First-principles data

r²SCAN+rVV10 predicts that the reaction O-Co(C5H5)* + iPrOH → O-Co(OiPr)* + CpH (co-reactant's ligand exchange; following O-H* + CoCp2 → O-Co(C5H5)* + CpH; the grafted Co is bonded to one O and one OH of the surface) on α-cristobalite SiO2(101) with single silanols (one OH per surface Si) at 4.9 per nm² (1.63 nm² simulation cell) (remark: the reference surface isn't in its lowest form; the reference surface relaxed to a lower form) has a zero-point correction to the activation barrier (from the adsorbed state) of -0.13 eV, a zero-point correction to the transition-state energy (relative to the separated reactants) of -0.10 eV and a zero-point correction to the adsorption energy before reaction of 0.03 eV.

r²SCAN+rVV10 predicts that the reaction O-H* + BCl3 → O-BCl2* + HCl (first ligand exchange) on hydroxylated monoclinic HfO2(-111), with 2.3 terminal OH, 2.3 bridging OH and 2.3 H2O per nm² (1.31 nm² cell) (remark: other bonds change too) has a zero-point correction to the activation barrier (from the adsorbed state) of -0.06 eV, a zero-point correction to the transition-state energy (relative to the separated reactants) of -0.04 eV and a zero-point correction to the reaction energy (from the separated reactants to the separated products) of -0.09 eV.

r²SCAN+rVV10 predicts that the etch step (*N)2(*NH)SiF + HF(g) → (*N)2SiF2···*NH2 (HF adding across the Si-N back bond (to *NH), with a neighbouring group of the surface as the proton's relay) on β-Si3N4(0001) surface with 6.0 NH2 and 6.0 NH groups per nm² (in-plane supercell area: 1.50 nm2) (remark: other bonds change too) has a zero-point correction to the activation barrier (from the adsorbed state) of 0.00 eV, a zero-point correction to the transition-state energy (relative to the separated reactants) of 0.05 eV and a zero-point correction to the reaction energy (from the separated reactants to the product) of 0.15 eV.

r²SCAN+rVV10 gives the reaction BCl2* + H* → BCl* + HCl(g) (elimination from an adsorbed fragment; the group's Cl leaves with the other site's H, and its B atom bonds to that site) at neighbouring atoms of two dimers in one row (Ge-BCl2 and Ge-H) on H/Ge(001)-(2×1), H-covered everywhere but the reaction site (2.56 nm² simulation cell) a zero-point correction to the activation barrier of -0.10 eV and a zero-point correction to the reaction energy (to the separated products) of -0.07 eV.